First-principles data

Within r2SCAN meta-GGA, monoclinic Ag1 H1 O6 P2 in C2/c is found to have a band gap Eg neglecting spin-orbit coupling (r2SCAN) of 2.77 eV.

Within r2SCAN+rVV10, Sr2CeThP4 in P2/m is found to have an electron effective mass along the b axis of 11 mₑ, a conduction-band effective mass at 4° from [101] of 21 mₑ and a conduction-band effective mass at 5° from [10−1] of 46 mₑ.

orthorhombic Ba1 Ga2 Se2 Te2 in Cccm was studied in r2SCAN+rVV10, where its modulus of rigidity (G) equals 16.8 GPa, its elastic modulus (E) equals 42.2 GPa, its ν equals 0.25, its ρ equals 5.09 g cm⁻³, its bulk modulus under hydrostatic loading equals 28.1 GPa and its A^U equals 0.41.

Within r2SCAN+rVV10, C28H30N4O14S2 in P-1 is found to have a VB1–VB2 splitting of 0.13 eV.

Within r2SCAN meta-GGA, tetragonal Ba3 Cl2 In2 O5 in I4/mmm is found to have an average volume of barium atoms by Bader partitioning of 23.9 Å3, an average volume of indium atoms by Bader partitioning of 12.0 Å3, an average volume of oxygen atoms by Bader partitioning of 14.5 Å3 and an average volume of chlorine atoms by Bader partitioning of 29.6 Å3.

Within r2SCAN+rVV10, monoclinic Br1 Rh1 Se1 in C2/m is found to have a valence band DOS mass of 2.4 mₑ, a 300 K effective density of valence-band states NV of 9.3e+19 cm⁻³ and a VB1–VB2 splitting of 0.20 eV.

Within r2SCAN+U, Li3MnSiO4(CO3) in P21/m is found to have a nearest-neighbour C–O distance of 1.27 Å, a nearest-neighbour Si–O distance of 1.62 Å, a nearest-neighbour Li–O distance of 1.86 Å and a nearest-neighbour Mn–O distance of 1.89 Å.

Within r2SCAN+rVV10, monoclinic C16H16O5 in P21 is found to have an average volume of carbon atoms by Bader partitioning of 9.3 Å3, an average volume of hydrogen atoms by Bader partitioning of 5.8 Å3 and an average volume of oxygen atoms by Bader partitioning of 15.1 Å3.

Within r2SCAN+rVV10, C2H10ClFeN6O3S2 in P-1 is found to have a N 2p orbital occupancy per atom of 3.7, a nitrogen 2p band centre (filled states only, valence band top at zero) of -6.29 eV, a H 1s orbital occupancy per atom of 0.5, a hydrogen 1s band centre (filled states only, valence band top at zero) of -8.35 eV, a S 3p orbital occupancy per atom of 4.4 and a sulfur 3p band centre (filled states only, valence band top at zero) of -2.29 eV.

triclinic Cs2 O5 Sb2 in P1 was studied in r2SCAN meta-GGA, where its E_form equals -1.64 eV atom⁻¹.

tetragonal Cs1 H5 Rb2 Zn1 in I4/mcm was studied in r2SCAN meta-GGA, where its average volume of cesium atoms by Bader partitioning equals 38.5 Å3, its average volume of rubidium atoms by Bader partitioning equals 29.2 Å3, its average volume of zinc atoms by Bader partitioning equals 17.5 Å3 and its average volume of hydrogen atoms by Bader partitioning equals 14.6 Å3.

Within r2SCAN+rVV10, orthorhombic Br5 Cs2 Cu1 Hg1 in Cmc21 is found to have an average volume per atom of 35.3 Å³/atom.